Computed values

According to r2SCAN, an interstitial F atom at the TiN(111)/C54-TiSi2(001) coincidence interface with N termination on the TiN side (interfacial area of 1.38 nm² per solute, 7:19 surface-cell matching, rotated 4.2°, strains of -3.1% and -3.6% applied to TiN, a the shortest and c the longest lattice axis) (remark: this method missed its lab check; an idealized interface, with no sites tried inside the TiN; on the faces it's nearly two separate defects; the fracture surfaces are metastable; may depend strongly on the coverage; the host has moments that may be an artifact; the conductor would break within itself first) has a ΔW_sep per solute atom (Rice-Wang), solute on the TiSi2 fracture surface, negative for embrittlement of -2.79 eV and a change in Griffith work of interfacial separation due to the solute, per unit area, solute on the TiSi2 free surface after cleavage of -0.32 J/m².
According to PBEsol, interfacial Hf in the coincidence cell of Cu(111) on Ta-terminated trigonal Ta2N(0001) (one solute atom per 0.72 nm², with Ta2N strained -1.2% and -1.2% to fit a 13:9 surface-cell match at 13.9° rotation) (remark: the same calculation in r2SCAN missed its lab check; an idealized interface, with no sites tried inside the Ta2N; the conductor would break within itself first) has an effect of solute on work of separation, per solute atom, Rice-Wang (positive = cohesion-enhancing, negative = embrittling), Cu-side fracture surface carrying the solute of 0.07 eV.
At the RPBE level, Cu substituting for Ta at the (11-22) twin boundary in WC-type TaN (one solute atom per 0.84 nm²) (remark: not checked against measurements) shows a Rice-Wang strengthening energy per solute atom (positive = strengthening, negative = embrittling), solute left at its as-cleaved site of 0.22 eV.
At the r2SCAN level, Mg at the Σ7 (321)[-111] symmetric tilt grain boundary in fcc Rh (one solute atom per 0.81 nm²) (remark: only its sign was checked against measurements; the host has moments that may be an artifact) shows a change in Griffith work of interfacial separation per solute atom (Rice-Wang, negative if embrittling), solute at the energetically preferred site on either fracture surface of -0.97 eV and a ΔW_sep (solute at its lowest-energy fracture-surface site) of -0.19 J/m².
At the RPBE level, ruthenium substituting for molybdenum at the (211) twin boundary in C11b MoSi2 (solute coverage of one atom per 0.85 nm²) (remark: not checked against measurements) shows a change in Griffith work of interfacial separation per solute atom (Rice-Wang, negative if embrittling), solute at the energetically preferred site on either fracture surface of -0.98 eV.
At the RPBE level, Mg at the coincidence interface of Ru(0001) with Ta-terminated WC-type TaN(0001) (one solute atom per 1.01 nm², matched at 16:13 surface cells, rotated by 13.9°, TaN strained by 2.2% and 2.2%) (remark: the same calculation in r2SCAN missed its lab check; an idealized interface, with no sites tried inside the TaN; the conductor would break within itself first) shows an effect of solute on work of separation, per solute atom, Rice-Wang (positive = cohesion-enhancing, negative = embrittling), Ru-side fracture surface carrying the solute of -1.24 eV.
According to RPBE, Si substituting for Ru at the coincidence interface of RuAl(110) with Si-terminated 3C-SiC(111) (one solute atom per 1.64 nm², with SiC strained 0.8% and -1.3% to fit a 13:20 surface-cell match at 16.1° rotation) (remark: the same calculation in r2SCAN missed its lab check; an idealized interface, with no sites tried inside the SiC; includes a transfer of charge that parted faces wouldn't have) has a ΔW_sep per solute atom (Rice-Wang), solute on the SiC fracture surface, negative for embrittlement of -0.52 eV.
According to PBEsol, B substituting for Si at the metastable form of the coincidence interface of Si-terminated NiSi2(111) with N-terminated TiN(111) (one solute atom per 0.88 nm², with TiN strained -2.8% and -2.8% to fit a 7:12 surface-cell match at 10.9° rotation) (remark: the same calculation in r2SCAN missed its lab check; an idealized interface, with no sites tried inside the TiN; the clean interface may be only metastable; the fracture surfaces are metastable; the conductor would break within itself first) has a ΔW_sep per solute atom (Rice-Wang), solute on the TiN fracture surface, negative for embrittlement of -1.24 eV.
At the RPBE level, S replacing Si at the NiSi2(111)/α-quartz SiO2(0001) coincidence interface (Si-terminated NiSi2, O-terminated SiO2) (one solute atom per 0.88 nm², with SiO2 strained 2.4% and 2.4% to fit a 7:4 surface-cell match at 19.1° rotation) (remark: the same calculation in r2SCAN missed its lab check; an idealized interface, with no sites tried inside the SiO2; the partner has distorted; the conductor would break within itself first; the bare oxygen-rich face may have a lower form) shows a ΔW_sep per solute atom (Rice-Wang), solute on the NiSi2 fracture surface, negative for embrittlement of -1.22 eV.
At the RPBE level, interstitial B at the Σ3 (111)[1-10] symmetric tilt grain boundary in CsCl-type NiAl (one solute atom per 0.57 nm²) (remark: not checked against measurements; the fracture surfaces are metastable) shows a Rice-Wang strengthening energy per solute atom (positive = strengthening, negative = embrittling), solute left at its as-cleaved site of -0.94 eV.
At the PBEsol level, the Cu(111)/bcc Ta(110) CSL heterointerface containing Ca (A = 0.78 nm² per solute, coincidence lattice of 14:10 surface meshes, azimuthal rotation 10.2°, Ta strained by 3.1% and -2.7%) (remark: the same calculation in r2SCAN missed its lab check; an idealized interface, with no sites tried inside the Ta; the conductor would break within itself first) shows an effect of solute on work of separation, per solute atom, Rice-Wang (positive = cohesion-enhancing, negative = embrittling), Ta-side fracture surface carrying the solute of -1.82 eV.
According to PBEsol, S substituting for Si at the coincidence interface of tetragonal MoSi2(110) with O-terminated α-quartz SiO2(0001) (one solute atom per 1.59 nm², with SiO2 strained 4.4% and 4% to fit a 9:7 surface-cell match at 19° rotation) (remark: the same calculation in r2SCAN missed its lab check; an idealized interface, with no sites tried inside the SiO2; the partner has distorted; the conductor would break within itself first; the fracture surfaces are metastable; the bare oxygen-rich face may have a lower form) has a ΔW_sep per solute atom (Rice-Wang), solute on the MoSi2 fracture surface, negative for embrittlement of -1.64 eV.